DFT results

## digallium triselenide (Ga$_{2}$Se$_{3}$) (No. 178)
PBEsol results
calculated lowest direct band-gap energy E$_{dir}$: 1.071 eV
observed: Ga2Se3 (α, sphalerite, F-43m): smallest direct gap = 2.1 eV

## kyanite (Al$_{2}$SiO$_{5}$)
LDA results
remark: doubtful: it includes the strain energy of another functional's geometry
formation energy per atom: -3.28 eV per atom
observed: formation enthalpy = -2594.3 kJ/mol (kyanite, 298 K)